Q: What does DFT-PBEsol give for Mn2NiIn3 [P4/mmm] (+3% biaxial strain parallel to (110), zero out-of-plane strain)?
A: The net magnetization is 1.07 μB per atom.

Task: estimate the SCAN result for HfFe6Ge6 [P6/mmm] (-0.8% biaxial strain parallel to (10-10)).
Answer: net magnetization 1.01 μB per atom